We ran HSE06 on Mn2P (I4/mcm) (+1.2% shear strain between [001] and [110]) and found that its lowest zone-center optical phonon frequency (negative if imaginary) is 217.6 cm^-1.

We ran PBEsol on rutile-type iridium dioxide (under uniaxial strain of -1% in the [100] direction) and found that its lowest zone-center optical phonon frequency (negative if imaginary) is 176.7 cm^-1.

When AgCuN2 (C2/m) is calculated with r2SCAN, the lowest zone-center optical phonon frequency (negative if imaginary) is 133.7 cm^-1.

When Sb<sub>4</sub>S<sub>3</sub>SeTe<sub>2</sub> (R3m) (under +3.6% shear between [11-20] and [1-100]) is calculated with r2SCAN+D3(BJ), the lowest zone-center optical phonon frequency (negative if imaginary) is 14.67 cm^-1.